DFT (PBEsol) run on Fr₅BrClI₃ (P1), Cm-type order, 42% pairs of dissimilar atoms finished: total energy with respect to the Cm configuration with 37% unlike-atom pairs = -0.411 meV per atom
r2SCAN+SOC run on MgCd₃ZnS₃Se₂ (P1), P1-type order, 47% pairs of dissimilar atoms (remark: doubtful: it includes the strain energy of another functional's geometry) finished: total energy with respect to the Cm configuration with 37% unlike-atom pairs = -11.08 meV per atom